Computed values

Compound  Space group  System  Method  Remark  Result
Zr₃Rh₂Ga₄  P-6, #174  under 8 GPa  r²SCAN  -  volume 16 Å^3/atom
CsTaAs₂O₈  C2/m, #12  -1% isotropic strain within the (010) plane  TASK  -  calculated band gap 4.4 eV
CS2  Pbcn  -  HSE06+D3  -  calculated band gap 4.1 eV
C₄H₁₀N₂O₄  Pccn, #56  ε_biax = +2% in the (010) plane, all other strains zero  r2SCAN+D3(BJ)  -  calculated band gap 5.7 eV
Al5P4Sb  R3m  -  HSE06  -  calculated band gap 0.5 eV
Mg₄Ag₃  I4/mmm, #139  -  r²SCAN  -  density of states within about 0.2 eV of the Fermi energy 0.260 states/eV per atom
Rb₂Li₂RhO₄  C2/m, #12  -  SevenNet-l3i5 (machine-learned potential)  -  formation enthalpy -1.3 eV/atom
Zn3Hg2STe4  R3m  on the lattice of Cd3Hg2STe4  AM05  -  calculated band gap 0.0 eV
ZrNbO₄  R-3m, #166  [0001] axis strained uniaxially by +1%  r²SCAN  -  average transverse strain -0.408 %
Pt₄Co₄Al  I4/mmm, #139  -  SevenNet-0 (machine-learned potential)  -  Hill shear modulus 52.77 GPa; Hill-averaged Young's modulus 145.7 GPa; second-order elastic constant C11 286.5 GPa; second-order elastic constant C12 152.5 GPa; second-order elastic constant C13 166.5 GPa; second-order elastic constant C33 282.6 GPa
Sr₄Ni₃P  Pmm2, #25  -  r2SCAN+rVV10  -  volume 25 Å^3/atom
C8H9NOS  P-1  at 4.5 GPa  HISS  -  calculated lowest direct band-gap energy E_dir 4.796 eV; harmonic mean of the directional hole effective masses 1.653 m_0
Rh₂Mg₂Sn  P-3m1, #164  -  HSE06  -  bulk modulus 106 GPa
Sb₄S₃Se₂Te  P3m1, #156  -  r2SCAN+D3(BJ)  -  calculated lowest direct band-gap energy E_dir 0.560 eV
ScPd₂Co  P4/mmm, #123  -  PBEsol+DMFT  -  largest persistent d-electron local moment in the paramagnet 1.542 μB; largest unscreened (instantaneous) d-shell local moment 1.788 μB; quasiparticle mass enhancement 5.559
ordered La₂S₀.₅Se₂.₅  Immm, #71  -  AM05  -  CBM effective mass 0.44 m_0
Y₃AlTe₆  R-3, #148  -  r²SCAN  -  calculated lowest direct band-gap energy E_dir 1.408 eV
Ag2Zn3Tl3  R32  -  r²SCAN  -  formation enthalpy 0.2 eV/atom
RhCo₂Ir₉  P4/mmm, #123  lattice fixed to that of RhCo₂Ni₉  PBEsol  -  density of states within about 0.4 eV of the Fermi energy 0.858 states/eV per atom
PbSiAs₂  P3m1, #156  -  LDA  -  density of states within about 0.2 eV of the Fermi energy 0.362 states/eV per atom; average Fermi velocity 6.499 10⁵ m/s
Ti₃GaVSe₈  R3m, #160  -  rMS-RPBEl  doubtful: it includes the strain energy of another functional's geometry  formation enthalpy -0.9 eV/atom
pyrite-type stannic oxide  Pa-3, #205  under +1.12% shear between [110] and [001]  PBEsol  -  strain energy E_s 0.490 meV/atom; shear stress τ 1.228 GPa
LiO₂Br  P4₂/ncm, #138  lattice fixed to that of LiO₂Cl  HSE06+D3(BJ)  -  calculated band gap 2.8 eV
K2CdSiTe4  Fmm2  -  r²SCAN  -  volume 33 Å^3/atom